- GaCa2Ge (space group Amm2): r2SCAN G 38 GPa, Young's modulus E 90 GPa
- Rh2O3(II)-type gallia: r2SCAN G 108 GPa, Young's modulus E 281 GPa [measured: Ga2O3 (β, C2/m): shear modulus = 88 GPa (298 K, Voigt average of measured single-crystal stiffnesses), Young's modulus = 228 GPa (298 K, Voigt average of measured single-crystal stiffnesses)]
- SnY5Te4 (space group I4/m): r2SCAN+rVV10 G 34 GPa, Young's modulus E 87 GPa
- potassium amidozincate (space group P-1): r2SCAN+rVV10 G 7 GPa, Young's modulus E 18 GPa
- VTa5 (space group Cmmm): PBEsol G 60 GPa, Young's modulus E 165 GPa
- La3InTe6 (space group P-1): r2SCAN+rVV10 G 21 GPa, Young's modulus E 54 GPa
- HgCu2SiTe2Se2 (space group C2): r2SCAN+rVV10 G 24 GPa, Young's modulus E 64 GPa
- AlGeTe (space group R-3m): r2SCAN+rVV10 G 21 GPa, Young's modulus E 52 GPa
- rock-salt scandium monoarsenide: r2SCAN G 61 GPa, Young's modulus E 150 GPa
- μ-Fe7Nb6: r2SCAN G 91 GPa, Young's modulus E 233 GPa
- WPt12 (space group Im-3): r2SCAN G 67 GPa, Young's modulus E 184 GPa
- ZnAg2SiTe4 (space group I-42m): r2SCAN+rVV10 G 16 GPa, Young's modulus E 43 GPa
- BaLi2Si (space group Pmmn): r2SCAN G 16 GPa, Young's modulus E 41 GPa
- YAl (space group Pm-3m): r2SCAN G 38 GPa, Young's modulus E 96 GPa
- AuCu3-type YSn3 (space group Pm-3m): r2SCAN G 14 GPa, Young's modulus E 40 GPa
- Pd3Te (space group I-4): r2SCAN G 12 GPa, Young's modulus E 34 GPa
- AlTi4ON2 (space group P63/mmc): r2SCAN G 128 GPa, Young's modulus E 317 GPa
- Sn4RhNi (space group I422): r2SCAN G 53 GPa, Young's modulus E 136 GPa
- wittichenite (Cu3BiS3): r2SCAN+rVV10 G 18 GPa, Young's modulus E 47 GPa
- PtTm3 (space group Pnma), non-spin-polarized: r2SCAN G 19.2 GPa, Young's modulus E 52.1 GPa
- Pd3MnO6 (space group P2/m): r2SCAN+U G 74 GPa, Young's modulus E 197 GPa
- Y6C3Te2 (space group C2/m): r2SCAN G 48 GPa, Young's modulus E 119 GPa
- Sc4S (space group R-3m): r2SCAN G 36 GPa, Young's modulus E 92 GPa
- Er2Sc3S6 (space group C2/m): r2SCAN G 57 GPa, Young's modulus E 140 GPa